Computed values

compound; symmetry; method; result
orthorhombic GaAuY4O; Cmcm, #63; r2SCAN meta-GGA; "avg. Bader charge (Y) 1.61 e; avg. Bader charge (Au) -2.60 e; avg. Bader charge (Ga) -2.28 e; avg. Bader charge (O) -1.55 e"
monoclinic Ru2VNbSb2; Pm, #6; r2SCAN meta-GGA; "avg. Bader charge (Nb) 1.25 e; avg. Bader charge (V) 1.12 e; avg. Bader charge (Ru) -1.10 e; avg. Bader charge (Sb) -0.09 e"
monoclinic ZrHf2Sc8; C2/m, #12; r2SCAN meta-GGA; "avg. Bader charge (Sc) 0.64 e; avg. Bader charge (Hf) -1.99 e; avg. Bader charge (Zr) -1.08 e"
RaSr2MgSi2O8; P-3m1; r2SCAN meta-GGA; "avg. Bader charge (Ra) 1.65 e; avg. Bader charge (Sr) 1.63 e; avg. Bader charge (Mg) 1.78 e; avg. Bader charge (Si) 3.29 e; avg. Bader charge (O) -1.66 e"
orthorhombic AlAuCu14; Amm2, #38; r2SCAN meta-GGA; "avg. Bader charge (Cu) -0.04 e; avg. Bader charge (Au) -1.10 e; avg. Bader charge (Al) 1.70 e"
hexagonal GaAg2Mg3Y3; P-62m, #189; r2SCAN meta-GGA; "avg. Bader charge (Y) 1.55 e; avg. Bader charge (Mg) 1.27 e; avg. Bader charge (Ag) -2.66 e; avg. Bader charge (Ga) -3.16 e"
monoclinic AsP2; C2/m, #12; r2SCAN+rVV10; "avg. Bader charge (As) 0.10 e; avg. Bader charge (P) -0.05 e"
trigonal ZrSc2N3; P-3m1, #164; r2SCAN meta-GGA; "avg. Bader charge (Sc) 1.83 e; avg. Bader charge (Zr) 2.10 e; avg. Bader charge (N) -1.92 e"